According to PBE0-D3(BJ), the gas-phase reaction InBr3(AsH3) → InBr3 + AsH3 has a r(In-As), leaving ligand, reactant geometry of 2.810 Å, a total WMBO to the leaving ligand of 0.47, a reciprocal of the compliance constant of the bond that breaks of 45 N/m, an atoms-in-molecules (AIM) charge on the leaving ligand in the reactant of 0.18 e and a D_e to unrelaxed fragments of 79 kJ mol⁻¹.